[PBEsol+DMFT] FeSi-type RuSi (P213): largest persistent d-electron local moment in the paramagnet = 0.043 μ_B, maximum equal-time d-shell moment = 1.423 μ_B
[PBEsol+DMFT] RuCoCuAl (F-43m), (110) surface, slab thickness = 4.1 Å: largest persistent d-electron local moment in the paramagnet = 1.240 μ_B, maximum equal-time d-shell moment = 1.705 μ_B, m*/m_band = 2.801
[PBEsol+DMFT] Ba2NiO4 (I4/mmm): largest persistent d-electron local moment in the paramagnet = 0.175 μ_B, maximum equal-time d-shell moment = 1.237 μ_B
[PBEsol+DMFT] Rh2Pt7 (P-31m), point defect Co_{Pt} (next to 6 Pt and 6 Rh), substituted fraction x = 1/21: largest persistent d-electron local moment in the paramagnet = 1.816 μ_B, maximum equal-time d-shell moment = 2.053 μ_B
[PBEsol+DMFT] WTi2IrO8 (Cmm2): largest persistent d-electron local moment in the paramagnet = 0.051 μ_B, maximum equal-time d-shell moment = 1.187 μ_B
[PBEsol+DMFT] MnPt5Ni6 (Cmmm): largest persistent d-electron local moment in the paramagnet = 3.672 μ_B, maximum equal-time d-shell moment = 3.817 μ_B
[PBEsol+DMFT] TaCo2 (Fd-3m): largest persistent d-electron local moment in the paramagnet = 0.229 μ_B, maximum equal-time d-shell moment = 1.477 μ_B
[PBEsol+DMFT] Nb4W3 (R-3m), (0001) surface, slab thickness = 6.5 Å: largest persistent d-electron local moment in the paramagnet = 0.173 μ_B, maximum equal-time d-shell moment = 1.731 μ_B, m*/m_band = 1.058
[PBEsol+DMFT] CuMnTe2 (P-4m2), point defect Cu_{i}[0], supercell size: 32 atoms: largest persistent d-electron local moment in the paramagnet = 4.097 μ_B, maximum equal-time d-shell moment = 4.181 μ_B
[PBEsol+DMFT] Mn3Fe4 (R3m), point defect Ru_{Fe} (site 1 of 4), doped with 25% ruthenium (remark: not the ground state): largest persistent d-electron local moment in the paramagnet = 3.248 μ_B, maximum equal-time d-shell moment = 3.497 μ_B
[PBEsol+DMFT] MoZnInF6 (P312): largest persistent d-electron local moment in the paramagnet = 2.873 μ_B, maximum equal-time d-shell moment = 2.968 μ_B
[PBEsol+DMFT] CaCoS2O8 (C2/m), neutral O vacancy (site 2 of 3), 36-atom cell: largest persistent d-electron local moment in the paramagnet = 2.881 μ_B, maximum equal-time d-shell moment = 2.903 μ_B
[PBEsol+DMFT] Hf3TiAu4 (Fmm2): largest persistent d-electron local moment in the paramagnet = 1.277 μ_B, maximum equal-time d-shell moment = 1.941 μ_B
[PBEsol+DMFT] TaFe2Ni9 (P4/mmm), point defect v_{Ni}[0] (site 1 of 4), supercell size: 48 atoms: largest persistent d-electron local moment in the paramagnet = 2.641 μ_B, maximum equal-time d-shell moment = 2.820 μ_B
[PBEsol+DMFT] Ba2ZrRuO6 (Fm-3m), point defect v_{Ba}[0], supercell size: 30 atoms: largest persistent d-electron local moment in the paramagnet = 2.427 μ_B, maximum equal-time d-shell moment = 2.731 μ_B
[PBEsol+DMFT] Ba2MgCu2 (P4/mbm), point defect Mn_{Cu}, doped with 12.5% manganese: largest persistent d-electron local moment in the paramagnet = 3.759 μ_B, maximum equal-time d-shell moment = 3.807 μ_B